{"formula": "attack of HF2⁻ on Si(CH2SiH3)F2-CH2SiH3 (a cluster representing SiC or SiCO) with Si–C cleavage in water", "case": "3 further explicit waters, etchant at 1 mol/L, associative path", "xc": "PBE0-D3(BJ)/SMD//B3LYP-D4", "remark": "this method missed its lab check", "relative Gibbs energy of the pre-reactive complex (25 °C, separated reactants as zero) [kJ mol⁻¹]": 29.8, "relative Gibbs energy of TS1 (Si-F formation, 25 °C, separated reactants taken as zero) [kJ mol⁻¹]": 49.6, "G_rel of the intermediate (adduct, 25 °C, separated reactants as reference) [kJ mol⁻¹]": 34.1, "ΔG‡(TS2) with respect to the separated reactants for Si–C scission with H transfer at 25 °C [kJ mol⁻¹]": 145.2, "Gibbs free energy change from the separated reactants to the product complex at 25 °C [kJ mol⁻¹]": -72.8}